Relaxed structures from a DFT study of C on Si's site near the interface of SiO2 on the polar faces of 4H-SiC (model 3)

They can include metastable forms and reference structures, such as a clean host or a free molecule. Learned potentials proposed many of the starting structures, and made any amorphous part.

A periodic cell (C92H8O62Si118, charge -2), relaxed in r2SCAN:
280
Lattice="11.0972 0 0 -0.4268 11.089 0 -0.2774 0.1456 26.3739" pbc="T T T"
C 4.138 4.511 0.598
C 3.28 7.497 0.593
C 8.05 0.794 0.679
C 5.044 1.533 0.692
C 10.145 3.012 0.746
C 7.151 3.771 0.68
C 5.528 9.647 0.664
C 0.054 0.057 0.758
C 1.975 2.189 0.757
C 1.164 5.216 0.765
C 9.313 5.97 0.797
C 6.33 6.718 0.756
C 0.346 8.176 0.809
C 8.533 8.99 0.83
C 2.429 10.416 0.838
Si 3.73 2.763 1.242
Si 9.793 1.266 1.31
Si 6.748 2.031 1.325
Si 8.866 4.245 1.338
Si 5.866 4.992 1.313
Si 2.875 5.746 1.278
Si 5.027 7.949 1.306
Si 4.204 10.889 1.284
Si 0.74 3.488 1.372
Si -0.091 6.458 1.39
Si 8.048 7.211 1.355
Si 2.037 8.674 1.402
Si 10.252 9.453 1.442
Si 7.189 10.187 1.376
Si 1.647 0.551 1.639
C 3.739 2.783 3.141
C 9.758 1.272 3.227
C 6.743 2.024 3.202
C 8.869 4.236 3.222
C 5.877 4.99 3.192
C 2.893 5.743 3.181
C 8.035 7.223 3.232
C 5.021 7.946 3.194
C 7.177 10.163 3.234
C 4.191 10.883 3.171
C 0.758 3.479 3.261
C -0.086 6.458 3.264
C 2.042 8.688 3.285
C 10.206 9.438 3.311
C 1.656 0.556 3.416
Si 5.448 3.261 3.831
Si 2.475 4.001 3.837
Si 7.595 5.48 3.845
Si 4.596 6.222 3.834
Si 6.308 0.298 3.859
Si 3.397 1.067 3.922
Si 8.459 2.503 3.86
Si 10.584 4.725 3.877
Si 1.619 6.964 3.883
Si 9.746 7.706 3.905
Si 6.735 8.437 3.852
Si 3.754 9.186 3.866
Si 8.886 10.648 3.891
Si 0.362 1.749 3.987
Si 0.792 9.95 4.021
C 6.35 0.279 5.743
C 3.547 1.116 5.681
C 8.458 2.498 5.746
C 5.486 3.302 5.72
C 2.48 4.012 5.732
C 7.605 5.486 5.737
C 4.596 6.227 5.727
C 6.729 8.421 5.743
C 10.601 4.697 5.763
C 1.609 6.999 5.769
C 9.735 7.7 5.784
C 3.756 9.191 5.754
C 8.855 10.625 5.762
C 0.382 1.64 5.886
C 0.744 10.052 5.91
Si 6.736 2.022 6.335
Si 3.771 2.75 6.328
Si 5.889 5 6.343
Si 4.174 10.944 6.343
Si 9.752 1.226 6.42
Si 0.798 3.432 6.386
Si 8.879 4.225 6.354
Si 2.886 5.737 6.366
Si -0.087 6.458 6.386
Si 8.028 7.207 6.366
Si 5.014 7.949 6.363
Si 2.033 8.758 6.409
Si 10.161 9.475 6.45
Si 7.169 10.142 6.368
C 0.891 0.337 6.699
C 1.536 0.53 8.152
C 6.708 2.018 8.228
C 3.73 2.775 8.227
C 8.867 4.247 8.241
C 5.861 4.989 8.235
C 4.159 10.893 8.244
C 9.671 1.288 8.284
C 0.756 3.501 8.271
C 2.878 5.728 8.26
C -0.091 6.463 8.28
C 8.005 7.197 8.256
C 5.004 7.932 8.257
C 2.027 8.679 8.295
C 10.118 9.383 8.329
C 7.148 10.132 8.264
Si 4.986 1.535 8.841
Si 2.028 2.236 8.832
Si 7.148 3.748 8.824
Si 2.424 10.433 8.835
Si 10.539 11.137 8.833
Si 7.986 0.781 8.861
Si 10.134 2.992 8.867
Si 4.143 4.481 8.861
Si 1.178 5.225 8.895
Si 9.294 5.975 8.873
Si 6.299 6.71 8.86
Si 3.297 7.445 8.904
Si 0.318 8.192 8.935
Si 8.429 8.905 8.923
Si 5.427 9.663 8.866
C 7.977 0.763 10.74
C 4.98 1.533 10.74
C 7.148 3.75 10.697
C 6.302 6.711 10.747
C 2.023 2.264 10.781
C 10.132 2.988 10.754
C 4.13 4.485 10.768
C 1.164 5.233 10.805
C 9.304 5.979 10.768
C 3.284 7.433 10.824
C 8.431 8.897 10.844
C 5.421 9.648 10.763
C 2.424 10.416 10.768
C 10.526 11.144 10.826
C 0.321 8.203 10.865
Si 6.702 2.016 11.272
Si 8.867 4.24 11.303
Si 5.857 4.979 11.294
Si 1.57 0.549 11.405
Si 9.653 1.278 11.406
Si 3.735 2.767 11.426
Si 0.729 3.5 11.382
Si 8.007 7.154 11.431
Si 5.007 7.919 11.377
Si 7.131 10.134 11.381
Si 4.142 10.892 11.357
Si 2.859 5.699 11.453
Si -0.098 6.473 11.451
Si 2.032 8.704 11.461
Si 10.131 9.441 11.497
C 6.696 1.998 13.089
C 8.89 4.253 13.133
C 5.84 4.986 13.118
C 1.588 0.586 13.309
C 0.698 3.513 13.279
C 5.013 7.883 13.262
C 7.12 10.11 13.265
C 4.168 10.883 13.257
C 9.594 1.299 13.352
C 3.771 2.78 13.429
C 2.852 5.677 13.429
C -0.075 6.485 13.382
C 8.011 7.108 13.369
C 2.066 8.725 13.417
C 10.137 9.457 13.484
Si 6.3 0.334 13.759
Si 0.224 1.791 13.827
Si 4.618 6.14 13.85
Si 6.724 8.353 13.839
Si 3.339 1.025 13.893
Si 8.266 2.65 13.852
Si 5.625 3.299 13.877
Si 10.503 4.755 13.871
Si 7.52 5.264 13.877
Si 3.836 9.165 13.946
Si 2.375 3.914 14.021
Si 1.638 6.997 14.018
Si 9.702 7.681 14.013
Si 8.761 10.661 13.991
Si 0.79 9.993 14.054
C 7.142 3.728 15.106
O 6.415 0.553 15.385
O 0.087 1.864 15.449
O 3.412 0.855 15.526
O 10.212 4.821 15.516
O 4.838 5.946 15.471
H 9.692 7.637 15.499
O 6.684 8.257 15.472
O 4.202 9.15 15.591
O 8.436 10.681 15.636
O 2.043 3.642 15.67
O 1.769 7.192 15.668
O 1.009 10.241 15.713
H 7.151 3.718 16.191
Si 7.083 11.104 16.441
Si 1.012 2.646 16.507
Si 5.524 8.752 16.483
Si 2.396 0.17 16.576
Si 10.515 4.878 17.095
Si 4.701 6.05 17.062
Si 1.862 6.751 17.217
O 1.702 1.446 17.334
O 6.273 9.956 17.281
O 7.886 1.2 17.462
O 0.008 3.427 17.514
O 0.583 5.876 17.511
O 3.17 5.859 17.495
O 5.186 7.54 17.506
O 5.515 4.873 17.798
O 2.734 10.541 17.8
O 9.326 5.483 18.029
O 1.839 7.85 18.41
Si 7.602 1.667 18.957
O 7.051 3.186 19.015
Si 5.736 4.11 19.201
Si 9.646 6.262 19.443
O 10.523 7.646 19.427
Si 2.6 10.533 19.41
O 4.482 3.174 19.625
O 6.523 0.692 19.693
Si 0.929 8.216 19.712
O 8.998 1.593 19.779
O 1.177 9.83 19.827
O 3.853 9.619 19.908
O 8.198 6.669 20.021
O 3.083 0.938 20.058
O 5.99 5.225 20.342
O 10.451 5.169 20.35
O 5.908 7.88 20.509
Si 3.856 2.185 20.759
Si 6.79 6.555 20.796
Si 4.795 8.937 21.035
O 1.377 7.629 21.166
Si 6.285 0.61 21.308
Si 9.065 1.684 21.388
O 5.031 1.552 21.681
O 2.925 3.059 21.739
O 9.436 3.185 21.812
Si 10.374 4.494 21.818
O 5.591 10.166 21.75
O 10.133 0.652 22.005
O 7.61 1.248 21.98
O 3.832 8.125 22.032
O 2.799 5.704 22.088
Si 2.482 7.282 22.306
O 7.115 6.382 22.373
O 0.708 4.143 22.452
Si 2.313 4.258 22.634
O 9.65 5.57 22.756
O 8.762 9.641 23.264
Si 8.268 5.996 23.436
Si 9.515 11.065 23.462
O 2.026 7.618 23.855
O -0.113 11.041 24.122
O 2.739 4.188 24.203
O 8.684 7.281 24.297
Si 8.076 8.746 24.434
O 9.033 0.851 24.455
O 7.801 4.894 24.486
O 6.47 8.622 24.507
O 5.307 4.169 24.601
O 7.137 2.431 24.666
O 4.073 6.42 24.742
O 3.981 9.116 24.672
O 5.986 11.102 24.659
Si 3.938 4.839 25.121
Si 3.175 7.75 25.067
Si 7.604 1 25.21
Si 6.775 3.882 25.212
Si 5.405 9.676 25.198
Si 0.833 0.398 25.587
O 1.372 1.973 25.705
O 8.563 9.437 25.796
O 1.754 10.546 25.784
H 4.779 1.665 25.968
H 9.91 3.174 26.022
H 0.824 5.342 26.04
H 6.074 6.863 26.035
H 9.078 6.126 26.083
H 0.066 8.339 26.086

A periodic cell (C92H8O62Si118, charge -2), relaxed in r2SCAN:
280
Lattice="11.0972 0 0 -0.4268 11.089 0 -0.2774 0.1456 26.3739" pbc="T T T"
C 4.104 4.508 0.618
C 3.253 7.508 0.599
C 8.008 0.804 0.665
C 5.005 1.54 0.709
C 10.111 3.031 0.719
C 7.119 3.779 0.678
C 1.138 5.247 0.731
C 5.489 9.663 0.684
C 0.019 0.073 0.751
C 1.939 2.204 0.754
C 9.284 5.986 0.793
C 6.3 6.723 0.762
C 0.319 8.198 0.805
C 8.502 9.004 0.837
C 2.393 10.431 0.853
Si 9.75 1.284 1.283
Si 6.714 2.039 1.323
Si 3.69 2.757 1.264
Si 0.709 3.523 1.334
Si 8.837 4.258 1.331
Si 5.835 4.994 1.318
Si 2.844 5.758 1.28
Si 4.999 7.955 1.311
Si 4.162 10.904 1.314
Si -0.117 6.479 1.379
Si 8.02 7.221 1.358
Si 2.009 8.685 1.408
Si 10.225 9.473 1.44
Si 7.158 10.203 1.382
Si 1.602 0.57 1.642
C 9.698 1.291 3.178
C 6.702 2.031 3.199
C 3.693 2.759 3.188
C 0.731 3.531 3.203
C 8.84 4.251 3.215
C 5.843 4.985 3.199
C 2.869 5.749 3.18
C 8.011 7.232 3.236
C 5.001 7.948 3.195
C 7.147 10.178 3.244
C 4.138 10.904 3.223
C -0.108 6.484 3.252
C 2.022 8.698 3.286
C 10.181 9.457 3.312
C 1.575 0.582 3.419
Si 8.419 2.52 3.849
Si 5.405 3.253 3.83
Si 2.429 4.011 3.836
Si 7.565 5.486 3.843
Si 4.569 6.223 3.836
Si 6.275 0.308 3.871
Si 10.555 4.756 3.872
Si 1.599 6.969 3.891
Si 9.728 7.727 3.892
Si 6.715 8.446 3.854
Si 3.736 9.175 3.878
Si 8.868 10.682 3.884
Si 3.275 1.04 3.962
Si 0.264 1.841 3.951
Si 0.772 9.959 4.019
C 0.147 1.953 5.709
C 8.359 2.535 5.738
C 5.372 3.228 5.723
C 2.427 4.01 5.731
C 7.559 5.491 5.734
C 4.579 6.212 5.729
C 6.724 8.435 5.743
C 6.272 0.288 5.752
C 10.545 4.813 5.756
C 1.615 6.974 5.773
C 9.742 7.764 5.775
C 3.765 9.146 5.754
C 8.855 10.682 5.765
C 3.207 0.945 5.868
C 0.851 10.026 5.906
Si 9.712 1.339 6.348
Si 6.677 2.017 6.346
Si 0.702 3.51 6.347
Si 8.851 4.253 6.342
Si 5.84 4.967 6.342
Si 3.651 2.72 6.367
Si 2.869 5.721 6.367
Si -0.095 6.508 6.384
Si 8.022 7.225 6.362
Si 5.021 7.928 6.368
Si 2.067 8.726 6.442
Si 10.19 9.507 6.41
Si 7.152 10.167 6.364
Si 4.107 10.861 6.424
C 1.726 11.118 6.687
C 1.658 0.505 8.147
C 9.71 1.287 8.24
C 6.715 2.017 8.234
C 3.728 2.759 8.246
C 8.868 4.25 8.233
C 5.861 4.975 8.233
C 8.023 7.204 8.249
C 0.755 3.519 8.254
C 2.888 5.713 8.263
C -0.088 6.482 8.279
C 5.022 7.922 8.263
C 2.051 8.636 8.32
C 10.158 9.427 8.297
C 7.169 10.135 8.256
C 4.21 10.878 8.294
Si -0.066 0.078 8.842
Si 8.016 0.781 8.843
Si 2.022 2.241 8.83
Si 10.151 2.999 8.846
Si 7.159 3.745 8.823
Si 2.477 10.388 8.817
Si 5.006 1.522 8.864
Si 4.147 4.472 8.871
Si 1.181 5.23 8.89
Si 9.307 5.977 8.866
Si 6.317 6.703 8.857
Si 3.316 7.421 8.919
Si 0.345 8.196 8.934
Si 8.46 8.922 8.902
Si 5.465 9.649 8.886
C 8.011 0.762 10.727
C 10.152 2.989 10.739
C 7.168 3.746 10.696
C 6.329 6.703 10.745
C -0.088 0.064 10.796
C 5.001 1.525 10.755
C 2.044 2.261 10.78
C 4.151 4.477 10.774
C 1.184 5.232 10.803
C 9.326 5.976 10.761
C 3.314 7.418 10.837
C 8.467 8.901 10.827
C 5.459 9.635 10.776
C 2.472 10.388 10.789
C 0.346 8.203 10.863
Si 6.729 2.011 11.27
Si 8.888 4.239 11.295
Si 5.88 4.973 11.296
Si 1.628 0.538 11.402
Si 9.686 1.283 11.388
Si 3.757 2.762 11.432
Si 0.749 3.498 11.376
Si -0.076 6.472 11.445
Si 8.035 7.154 11.421
Si 5.035 7.908 11.385
Si 7.166 10.132 11.377
Si 4.172 10.875 11.37
Si 2.879 5.691 11.46
Si 2.064 8.696 11.47
Si 10.166 9.441 11.482
C 6.726 1.991 13.088
C 8.917 4.25 13.126
C 5.865 4.981 13.12
C 1.619 0.581 13.306
C 9.628 1.293 13.332
C 0.722 3.509 13.274
C 5.04 7.876 13.268
C 7.152 10.107 13.262
C 4.201 10.876 13.271
C 3.797 2.775 13.437
C 2.874 5.67 13.435
C -0.052 6.483 13.376
C 8.039 7.107 13.359
C 2.092 8.714 13.429
C 10.166 9.461 13.467
Si 6.331 0.328 13.761
Si 0.253 1.786 13.817
Si 8.297 2.646 13.843
Si 6.753 8.349 13.837
Si 3.369 1.018 13.9
Si 5.654 3.293 13.877
Si 10.528 4.754 13.867
Si 7.548 5.261 13.872
Si 4.641 6.134 13.853
Si 2.398 3.908 14.025
Si 1.659 6.99 14.024
Si 9.728 7.683 13.999
Si 3.863 9.157 13.955
Si 8.792 10.661 13.983
Si 0.818 9.989 14.05
C 7.176 3.721 15.102
O 6.448 0.548 15.387
O 0.102 1.857 15.438
O 3.43 0.847 15.533
O 10.238 4.83 15.511
O 4.859 5.94 15.475
H 9.716 7.654 15.485
O 6.72 8.251 15.47
O 4.232 9.137 15.601
O 8.47 10.687 15.63
O 2.054 3.636 15.672
O 1.768 7.176 15.676
O 1.022 10.238 15.71
H 7.184 3.712 16.188
Si 7.117 11.1 16.44
Si 1.019 2.639 16.503
Si 5.56 8.743 16.485
Si 2.406 0.165 16.577
Si 10.529 4.872 17.094
Si 4.721 6.047 17.065
Si 1.871 6.744 17.226
O 1.708 1.441 17.331
O 6.311 9.947 17.279
O 7.909 1.194 17.468
O 0.004 3.413 17.506
O 0.607 5.849 17.532
O 3.191 5.872 17.503
O 5.227 7.53 17.509
O 5.521 4.858 17.796
O 2.734 10.535 17.805
O 9.334 5.483 18.018
O 1.834 7.85 18.412
Si 7.604 1.657 18.961
O 7.045 3.173 19.018
Si 5.732 4.099 19.201
Si 9.635 6.26 19.437
O 10.516 7.642 19.424
Si 2.587 10.533 19.414
O 4.473 3.17 19.626
O 6.524 0.678 19.69
Si 0.921 8.215 19.712
O 8.996 1.593 19.789
O 1.161 9.829 19.824
O 3.836 9.618 19.92
O 8.181 6.671 19.997
O 3.064 0.939 20.059
O 5.984 5.217 20.34
O 10.422 5.168 20.358
O 5.888 7.873 20.502
Si 3.844 2.182 20.76
Si 6.779 6.553 20.784
Si 4.782 8.931 21.04
O 1.368 7.63 21.166
Si 6.275 0.6 21.304
Si 9.05 1.686 21.398
O 5.018 1.54 21.674
O 2.919 3.058 21.747
O 9.41 3.188 21.825
Si 10.353 4.495 21.827
O 5.585 10.157 21.751
O 10.117 0.655 22.017
O 7.594 1.244 21.982
O 3.822 8.118 22.041
O 2.782 5.701 22.097
Si 2.468 7.281 22.311
O 0.692 4.135 22.445
O 7.111 6.389 22.36
Si 2.295 4.254 22.638
O 9.639 5.569 22.775
O 8.729 9.645 23.27
Si 8.249 6.002 23.437
Si 9.487 11.066 23.471
O 2.005 7.62 23.857
O -0.141 11.037 24.13
O 2.705 4.184 24.211
O 8.654 7.289 24.3
Si 8.046 8.752 24.444
O 8.998 0.852 24.457
O 7.762 4.906 24.483
O 6.44 8.632 24.534
O 5.27 4.167 24.609
O 7.106 2.441 24.655
O 3.953 9.117 24.68
O 5.941 11.111 24.657
O 4.038 6.415 24.761
Si 3.902 4.833 25.135
Si 3.147 7.751 25.076
Si 7.563 1.008 25.201
Si 6.742 3.888 25.21
Si 5.368 9.688 25.213
Si 0.812 0.404 25.589
O 1.356 1.976 25.701
O 8.541 9.443 25.804
O 1.735 10.556 25.794
H 4.723 1.661 25.984
H 9.86 3.202 25.994
H 0.81 5.407 26.006
H 6.048 6.861 26.042
H 9.046 6.143 26.08
H 0.046 8.369 26.082

A periodic cell (C92H8O62Si118, charge -1, net moment 1 μB), relaxed in r2SCAN:
280
Lattice="11.0972 0 0 -0.4268 11.089 0 -0.2774 0.1456 26.3739" pbc="T T T"
C 4.137 4.509 0.599
C 3.28 7.496 0.595
C 8.051 0.794 0.678
C 5.045 1.533 0.692
C 10.145 3.011 0.745
C 7.15 3.771 0.677
C 5.528 9.648 0.668
C 0.056 0.056 0.759
C 1.976 2.189 0.756
C 1.164 5.214 0.766
C 9.312 5.97 0.795
C 6.328 6.718 0.755
C 0.347 8.176 0.809
C 8.532 8.989 0.828
C 2.43 10.415 0.839
Si 3.732 2.763 1.236
Si 9.793 1.264 1.301
Si 6.75 2.032 1.317
Si 8.864 4.245 1.329
Si 5.864 4.991 1.306
Si 2.876 5.746 1.274
Si 8.046 7.21 1.348
Si 5.026 7.949 1.303
Si 4.206 10.889 1.28
Si 0.74 3.487 1.368
Si -0.092 6.456 1.382
Si 2.037 8.673 1.398
Si 10.251 9.453 1.434
Si 7.19 10.187 1.373
Si 1.649 0.551 1.633
C 3.739 2.781 3.143
C 9.757 1.272 3.228
C 6.743 2.025 3.2
C 8.869 4.236 3.219
C 5.875 4.99 3.19
C 2.892 5.741 3.182
C 8.033 7.222 3.23
C 5.019 7.946 3.195
C 7.18 10.163 3.238
C 4.191 10.885 3.174
C 0.758 3.477 3.264
C -0.086 6.455 3.262
C 2.04 8.688 3.289
C 10.204 9.436 3.311
C 1.657 0.555 3.414
Si 8.457 2.505 3.845
Si 5.449 3.262 3.824
Si 2.475 4.001 3.833
Si 7.592 5.479 3.839
Si 4.594 6.222 3.83
Si 6.734 8.436 3.848
Si 6.309 0.298 3.853
Si 3.396 1.066 3.914
Si 10.582 4.724 3.871
Si 1.618 6.961 3.879
Si 9.744 7.701 3.889
Si 3.754 9.185 3.863
Si 8.887 10.648 3.888
Si 0.36 1.747 3.97
Si 0.788 9.948 4.006
C 6.345 0.282 5.741
C 3.513 1.106 5.693
C 8.459 2.506 5.739
C 5.482 3.295 5.717
C 2.477 4.009 5.731
C 7.602 5.484 5.734
C 4.593 6.226 5.726
C 6.727 8.423 5.742
C 10.6 4.695 5.761
C 1.607 6.999 5.768
C 9.737 7.69 5.776
C 3.75 9.192 5.754
C 8.866 10.629 5.774
C 0.396 1.619 5.893
C 0.74 10.078 5.918
Si 6.731 2.022 6.336
Si 3.769 2.752 6.332
Si 5.884 4.998 6.343
Si 4.173 10.939 6.346
Si 9.717 1.255 6.401
Si 0.798 3.441 6.39
Si 8.877 4.234 6.355
Si 2.887 5.737 6.367
Si -0.082 6.45 6.388
Si 8.018 7.204 6.367
Si 5.01 7.947 6.364
Si 2.035 8.75 6.414
Si 10.142 9.425 6.43
Si 7.163 10.143 6.37
C 1.186 0.426 6.581
C 1.519 0.526 8.121
C 6.71 2.017 8.226
C 3.726 2.77 8.228
C 8.865 4.243 8.239
C 5.858 4.986 8.233
C 4.152 10.895 8.244
C 9.686 1.272 8.272
C 0.753 3.505 8.271
C 2.875 5.726 8.26
C -0.095 6.466 8.28
C 8.005 7.196 8.254
C 5.001 7.932 8.256
C 2.025 8.674 8.295
C 10.12 9.402 8.316
C 7.144 10.132 8.263
Si 4.987 1.534 8.847
Si 2.023 2.246 8.838
Si 7.145 3.748 8.827
Si 2.424 10.423 8.839
Si 7.985 0.777 8.861
Si 10.135 2.993 8.868
Si 4.141 4.48 8.867
Si 1.176 5.229 8.902
Si 9.291 5.973 8.878
Si 6.297 6.709 8.863
Si 3.297 7.441 8.909
Si 0.317 8.192 8.938
Si 8.424 8.906 8.924
Si 5.423 9.66 8.87
Si 10.531 11.134 8.913
C 7.981 0.764 10.737
C 4.981 1.533 10.74
C 7.147 3.751 10.696
C 6.302 6.711 10.746
C 2.022 2.263 10.779
C 10.131 2.987 10.751
C 4.129 4.485 10.769
C 1.163 5.234 10.806
C 9.303 5.978 10.768
C 3.283 7.433 10.825
C 8.434 8.898 10.841
C 5.421 9.648 10.762
C 2.423 10.418 10.765
C 10.533 11.146 10.837
C 0.319 8.203 10.862
Si 6.702 2.018 11.275
Si 8.864 4.24 11.306
Si 5.857 4.98 11.298
Si 1.583 0.553 11.419
Si 9.648 1.286 11.419
Si 3.738 2.769 11.433
Si 0.728 3.501 11.387
Si 8.006 7.153 11.435
Si 5.006 7.918 11.383
Si 7.132 10.134 11.384
Si 4.145 10.892 11.362
Si 2.858 5.699 11.461
Si -0.099 6.472 11.457
Si 2.032 8.703 11.465
Si 10.13 9.432 11.509
C 6.697 1.997 13.089
C 8.89 4.252 13.132
C 5.84 4.986 13.119
C 1.589 0.588 13.311
C 0.698 3.513 13.278
C 5.012 7.883 13.262
C 7.12 10.11 13.264
C 4.168 10.884 13.256
C 9.596 1.298 13.352
C 3.771 2.78 13.428
C 2.852 5.678 13.429
C -0.075 6.485 13.383
C 8.011 7.108 13.369
C 2.065 8.727 13.414
C 10.138 9.459 13.482
Si 6.301 0.334 13.762
Si 0.224 1.794 13.833
Si 6.723 8.353 13.843
Si 3.342 1.026 13.899
Si 8.265 2.652 13.856
Si 5.626 3.299 13.879
Si 10.501 4.755 13.876
Si 7.519 5.264 13.88
Si 4.618 6.14 13.856
Si 3.837 9.165 13.949
Si 2.375 3.914 14.025
Si 1.64 6.999 14.023
Si 9.701 7.681 14.016
Si 8.76 10.661 13.996
Si 0.792 9.994 14.059
C 7.143 3.727 15.107
O 6.419 0.554 15.384
O 3.412 0.853 15.528
O 0.084 1.867 15.451
O 10.202 4.817 15.514
O 4.841 5.942 15.473
H 9.691 7.644 15.501
O 6.682 8.255 15.473
O 4.203 9.153 15.589
O 8.435 10.68 15.635
O 2.042 3.64 15.667
O 1.776 7.204 15.666
O 1.009 10.244 15.711
H 7.148 3.72 16.192
Si 7.084 11.105 16.447
Si 1.011 2.649 16.512
Si 5.522 8.751 16.488
Si 2.397 0.17 16.583
Si 10.508 4.881 17.096
Si 4.697 6.046 17.067
Si 1.861 6.756 17.217
O 1.701 1.447 17.333
O 6.272 9.955 17.28
O 7.89 1.201 17.463
O 0.009 3.434 17.515
O 0.573 5.888 17.49
O 3.163 5.855 17.486
O 5.179 7.539 17.506
O 5.511 4.872 17.801
O 2.732 10.539 17.803
O 9.321 5.484 18.03
O 1.839 7.849 18.412
Si 7.602 1.667 18.96
O 7.047 3.184 19.01
Si 5.734 4.108 19.205
Si 9.641 6.263 19.446
O 10.522 7.644 19.426
Si 2.597 10.533 19.416
O 4.479 3.175 19.628
O 6.527 0.687 19.693
Si 0.926 8.217 19.715
O 8.999 1.599 19.78
O 1.173 9.829 19.827
O 3.85 9.617 19.911
O 8.194 6.673 20.021
O 3.08 0.939 20.059
O 5.991 5.221 20.346
O 10.444 5.168 20.351
O 5.9 7.876 20.508
Si 3.856 2.183 20.762
Si 6.786 6.555 20.796
Si 4.792 8.936 21.038
O 1.374 7.628 21.168
Si 6.286 0.606 21.308
Si 9.063 1.686 21.389
O 5.033 1.549 21.681
O 2.926 3.055 21.747
O 9.429 3.186 21.819
Si 10.371 4.493 21.819
O 5.59 10.163 21.754
O 10.136 0.656 22.005
O 7.612 1.24 21.983
O 3.829 8.127 22.04
O 2.799 5.703 22.093
Si 2.48 7.281 22.305
O 7.115 6.389 22.376
O 0.705 4.141 22.452
Si 2.309 4.256 22.633
O 9.651 5.569 22.762
O 8.761 9.642 23.264
Si 8.268 6 23.434
Si 9.517 11.065 23.456
O 2.026 7.614 23.859
O -0.111 11.035 24.121
O 2.73 4.19 24.207
O 8.686 7.282 24.303
Si 8.079 8.746 24.432
O 9.041 0.847 24.463
O 7.795 4.904 24.491
O 6.472 8.622 24.515
O 5.302 4.159 24.604
O 7.145 2.433 24.667
O 3.98 9.118 24.679
O 5.985 11.105 24.664
O 4.078 6.419 24.751
Si 3.935 4.837 25.115
Si 3.176 7.748 25.062
Si 7.608 0.999 25.204
Si 6.774 3.883 25.205
Si 5.406 9.677 25.196
Si 0.834 0.396 25.58
O 1.372 1.971 25.708
O 8.567 9.437 25.799
O 1.755 10.545 25.788
H 4.779 1.664 25.967
H 9.912 3.173 26.021
H 0.825 5.334 26.041
H 6.071 6.864 26.035
H 9.075 6.129 26.08
H 0.068 8.339 26.085
